Within HSE06 hybrid DFT, calcium zinc copper germanide (Ca2ZnCu11Ge4) (I4/mmm) is found to have a theoretical band gap of 0.00 eV. Within HSE06 hybrid DFT, a (100)-oriented surface of LaBi3 intermetallic (I4/mmm) (9.4 Å film) is found to have a theoretical band gap of 0.00 eV. Within HSE06 hybrid DFT, the (11-20) surface of KTe (P63/mmc) (11.1 Å film) is found to have a theoretical band gap of 1.61 eV. Within HISS, ScSbO4 (P21/c) is found to have a theoretical band gap of 5.19 eV. The (001) surface of K2MoO2S2 (C2/c) (12.3 Å film) was studied in HSE06 hybrid DFT, where its theoretical band gap equals 3.29 eV. A (10-11)-oriented surface of W7Cr6 intermetallic (R-3m) (8.2 Å film) was studied in HISS, where its theoretical band gap equals 0.00 eV. Within MS2, Ca2NH (Fd-3m) is found to have a theoretical band gap of 1.79 eV. Within r2SCAN meta-GGA, MgSc5Cu4Ni2 intermetallic (Cm) is found to have a theoretical band gap of 0.00 eV. the ordered NaIn0.5Ga0.5Se2(100) surface (I-4) (6.7 Å film) was studied in HSEsol, where its theoretical band gap equals 2.06 eV. A thin (010)-oriented layer of Sc3Sb2Te (about 12 Å thick ({110} on the underlying cubic axes)) was studied in rVV10, where its theoretical band gap equals 0.00 eV. Within HSE06 hybrid DFT, the (001) surface of Ca2PN3 (Cmce) (11.2 Å film) is found to have a theoretical band gap of 3.45 eV. Within PBEsol+DMFT, SnSiCo6Ge4 (P6/mmm) is found to have a theoretical band gap of 0.00 eV. the Sn4OF6(010) surface (P212121) (10.7 Å film) was studied in r2SCAN meta-GGA, where its theoretical band gap equals 3.54 eV. CuGe2As3 (Cc) was studied in DFT (PBEsol), where its theoretical band gap equals 0.00 eV. Within HSE12s, Zr4AsSe5 (C2/m) is found to have a theoretical band gap of 0.00 eV. The (110) surface of Nb5Mo4Co (P4/mmm) (4.5 Å film) was studied in HSE06 hybrid DFT, where its theoretical band gap equals 0.00 eV. Pb3GeO8 (P2) was studied in PBEsol0, where its theoretical band gap equals 1.27 eV. Within HSE06 hybrid DFT, a (110)-oriented surface of Pt2Ni3Al5 intermetallic (P4/mmm) (6.3 Å film) is found to have a theoretical band gap of 0.00 eV. Within HSE06 hybrid DFT, the Pb4SnSeTe4(110) surface (I4mm) (9.5 Å film) is found to have a theoretical band gap of 1.02 eV. Within r2SCAN meta-GGA, a (110)-oriented surface of TiCoNiCu intermetallic (P4mm) (6.3 Å film) is found to have a theoretical band gap of 0.00 eV. Within HSE06 hybrid DFT, vanadium gold sulfide (V2AuS4) (Imm2) is found to have a theoretical band gap of 0.00 eV. MnNi6Cd intermetallic (P4/mmm) was studied in DFT (PBEsol), where its theoretical band gap equals 0.00 eV. A thin (11-20)-oriented layer of lanthanum zirconium palladium antimonide (LaZrPd2Sb2) (about 9 Å thick (on the ordered crystal's own axes), with Gd for the outermost La) was studied in HSE06 hybrid DFT, where its theoretical band gap equals 0.00 eV. Within r²SCAN+SOC, HfTiAs (I4/mmm) is found to have a theoretical band gap of 0.00 eV. Within HSE06 hybrid DFT, cadmium mercury sulfide (Cd2HgS3) (Imm2) is found to have a theoretical band gap of 1.32 eV. Within HSE06 hybrid DFT, NbAu2 intermetallic (Cmcm) is found to have a theoretical band gap of 0.00 eV. Within HSE06 hybrid DFT, a (001)-oriented surface of Mn3Ni2 intermetallic (P4/mmm) (7.6 Å film) is found to have a theoretical band gap of 0.00 eV. A (110)-oriented surface of Hf3MoRu2 intermetallic (P4/mmm) (4.5 Å film) was studied in r2SCAN meta-GGA, where its theoretical band gap equals 0.00 eV. Within HSE06 hybrid DFT, In2Al3P5 (R3m) is found to have a theoretical band gap of 1.80 eV. A (110)-oriented surface of barium iridium oxide (Ba2IrO6) (Fm-3m) (5.7 Å film) was studied in HSE06 hybrid DFT, where its theoretical band gap equals 0.00 eV. A (11-20)-oriented surface of IrRh2Ni2Al5 intermetallic (R3m) (4.2 Å film) was studied in HSE06 hybrid DFT, where its theoretical band gap equals 0.00 eV. indium mercury telluride (In6HgTe4) (P-1) was studied in HSE12, where its theoretical band gap equals 0.00 eV.